DFT results

1. Sn$_{2}$CuAg in P$\bar{3}$m1: WC V/N 20.4 Å³/atom